RuPdSi₄(11-20) slab in R-3m, 6.1 Å film; PBE; electronic DOS in a window of about ±0.2 eV centered on the Fermi energy 0.450 states/eV per atom
InGaAl₂P₄(0 1 0) slab in Cm, 4.0 Å film; PBEsol; valence band maximum below the vacuum level 5.73 eV
scheelite-type calcium selenate, nitrogen dopant on an oxygen site (N(O)), 1 in 16; PBEsol; theoretical largest energy gap near the Fermi level 2.006 eV; theoretical HOMO-LUMO energy gap ΔEHL 0.797 eV
ordered Hf₀.₅Zr₀.₅O₂ in Pmmn, neutral vacancy on the oxygen sublattice (V(O)) (site 2 of 4), 48-atom cell, from the pure elements; PBE; formation energy E_f 5.70 eV
Zn2PBr in P3m1, sheet, 2 layers; r2SCAN+D3(BJ); E_vac − E_CBM 3.76 eV
InGaAlSb₃ in P3m1; PBEsol (remark: doubtful); elastic tensor component C44 22.66 GPa; Poisson's ratio (Hill) 0.296; calculated Vickers hardness (empirical relation) 3.476 GPa; longitudinal sound velocity vl (polycrystalline) 3.915 km/s; transverse acoustic velocity vT in polycrystalline form 2.108 km/s; Debye temperature derived from elastic moduli 223.5 K
ZrVAs₂Cl₂ in Pm; PBE+D3(BJ); electronic DOS in a window of about ±0.2 eV centered on the Fermi energy 0.521 states/eV per atom; electron spin polarization in an energy window around EF 66.34 %; largest single-site spin moment (m_max) 0.969 Bohr magnetons
ordered Sn₀.₄Si₀.₆C in R3m, neutral antisite carbon on the silicon sublattice (C(Si)) (site 2 of 3), 30-atom cell; PBEsol; average outward relaxation of the first-neighbor shell around the defect -0.222 Å; displacement d_max of the most displaced host atom 0.262 Å
wolframite-type zinc tungstate(0 0 1) slab, 5.0 Å film; PBE; surface formation energy 0.48 J/m^2
HfSi₃O₈ in C2, fluorine dopant on an oxygen site (F(O)) (site 1 of 4), 1 in 16; PBEsol; lattice parameter a 7.786 Å; unit-cell edge length b 7.087 Å; cell length c 7.903 Å; average nearest-neighbor distance at the doped site 1.651 Å; relative change in volume per atom 1.539 %
Si₃CSn₂(1 0 0) slab in Imm2, 11.2 Å film; PET-OMat-S (machine-learned potential); surface formation energy 0.51 J/m^2
Zn5S3Se2 in R3m, Ga substituting for Zn (site 4 of 5), 6.67% Ga; r2SCAN; total spin magnetic moment of the cell 0.938 Bohr magnetons; largest single-site spin moment (m_max) 0.259 Bohr magnetons